r²SCAN run on 4H-SiC (P63mc), carbon self-interstitial complexed with oxygen at an interstitial site, 4H polytype, charge -2, on the C site with 4 Si at 1.88 to 1.90 Å (remark: such values missed their lab check; the frozen core may make Si's shifts 10 to 20% too large) finished: initial-state chemical shift of the silicon 2p binding energy for one atom 2.0 Å from the centre of the defect, referenced to the perfect lattice = -0.93 eV, initial-state ΔEB(Si 2p), defective minus perfect crystal, for a single atom 2.1 Å from the defect centre (lower signed value of 2 site types there) = -1.46 eV, initial-state Si 2p core-level shift (CLS, binding-energy scale) from pristine bulk for one atom in the shell 2.1 Å from the defect center, higher in value of the shell's 2 site classes = -0.92 eV, initial-state chemical shift of the silicon 2p binding energy for one atom 2.3 Å from the centre of the defect, referenced to the perfect lattice = -0.67 eV, initial-state ΔEB(Si 2p), defective minus perfect crystal, for a single atom 2.5 Å from the defect centre (lower signed value of 2 site types there) = -0.75 eV, initial-state Si 2p core-level shift (CLS, binding-energy scale) from pristine bulk for one atom in the shell 2.5 Å from the defect center, higher in value of the shell's 2 site classes = -0.65 eV
r²SCAN run on ZrSiO4 (I41/amd), vacancy on the oxygen sublattice complexed with hydrogen at an interstitial site, charge -1 (remark: such values missed their lab check; the frozen core may make Si's shifts 10 to 20% too large) finished: initial-state chemical shift of the silicon 2p binding energy for one atom 1.7 Å from the centre of the defect, referenced to the perfect lattice = -0.93 eV, initial-state chemical shift of the silicon 2p binding energy for one atom 3.2 Å from the centre of the defect, referenced to the perfect lattice = -0.21 eV